{"compound": "Pt₃CoGe₄", "space_group": "Pm", "method": "r2SCAN+rVV10", "average volume per atom [Å^3/atom]": 15.3}
{"compound": "Ba₂NiAg₃Si₂", "space_group": "P3m1", "system": "external pressure of 2 GPa", "method": "PET-OMat-S (machine-learned potential)", "average volume per atom [Å^3/atom]": 23.5}
{"compound": "Ga5Al3Sb8", "space_group": "Amm2", "method": "PET-OMAD-S (machine-learned potential)", "average volume per atom [Å^3/atom]": 28.7}
{"compound": "ScSn₂TaO₆", "space_group": "Fm3̄m", "method": "SevenNet-0 (machine-learned potential)", "average volume per atom [Å^3/atom]": 13.7}